triclinic Bi6O12Pb(111) (P1) by r²SCAN -> E_surf 0.5 J m⁻²
tetragonal Al3Mg(110) (P4/mmm) by r²SCAN -> electron work function 4.0 eV
orthorhombic Ba2HgTe3 (Pnma) by r²SCAN -> G 15 GPa, modulus of elasticity 39 GPa
monoclinic CaN3Zr2 (C2/m) by r²SCAN -> absolute reflectance anisotropy between polarizations at 555 nm 2 points